Simulation summary

At the GGA-PBEsol level, Zr substituting for Sc (site 2 of 2) in ScAlO3 (R3) (1 in 8) shows a total spin moment per cell of 0.999 μ_B and a maximum local spin moment of 0.137 μ_B.
At the GGA-PBE level, a neutral Si vacancy in TiSi2O6 (C2) (36-atom cell) shows a total spin moment per cell of 4 μ_B and a maximum local spin moment of 0.743 μ_B.
According to GGA-PBE, lanthanum replacing barium in BaSrHfTiO6 (F-43m) (1 in 4) (remark: doubtful) has a total spin moment per cell of 0.169 μ_B and a maximum local spin moment of 0.025 μ_B.
According to GGA-PBE, a neutral indium vacancy in InGaAl2N4 (I-4) (32-atom cell) has a total spin moment per cell of 0.999 μ_B and a maximum local spin moment of 0.162 μ_B.
According to r²SCAN, molybdenum replacing niobium in Tl3NbSe4 (I-43m) (1 in 4) has a total spin moment per cell of 1 μ_B and a maximum local spin moment of 0.827 μ_B.
At the GGA-PBE level, Se substituting for Br in RbPb2PBr2 (P-6m2) (25% Se) (remark: doubtful) shows a total spin moment per cell of 0.183 μ_B and a maximum local spin moment of 0.063 μ_B.
According to GGA-PBE, bismuth replacing sulfur in Li4SSe (R-3m) (1 in 4) (remark: doubtful) has a total spin moment per cell of 0.925 μ_B and a maximum local spin moment of 0.310 μ_B.
At the GGA-PBEsol level, a neutral Ge vacancy (site 1 of 3) in Sn3Ge3N8 (Pm) (28-atom cell) shows a total spin moment per cell of 4 μ_B and a maximum local spin moment of 0.713 μ_B.
At the GGA-PBEsol level, boron replacing carbon in LiC (Immm) (1 in 16) shows a total spin moment per cell of 1 μ_B and a maximum local spin moment of 0.340 μ_B.
At the r2SCAN+rVV10 level, a neutral selenium-on-molybdenum antisite in WMoSe4 (Pmmn) (24-atom cell) (remark: doubtful: the moment doesn't fit the electron count, so bands are partly filled on this k-mesh) shows a total spin moment per cell of 0.625 μ_B and a maximum local spin moment of 0.379 μ_B.
At the GGA-PBEsol level, a neutral Mo-on-Se antisite in Mo2S2SeTe (P3m1) (24-atom cell) shows a total spin moment per cell of 2 μ_B and a maximum local spin moment of 1.710 μ_B.
At the r2SCAN+D3(BJ)-ATM level, Sr substituting for Ac in AcCl3 (P63/m) (25% Sr) shows a total spin moment per cell of 0.999 μ_B and a maximum local spin moment of 0.109 μ_B.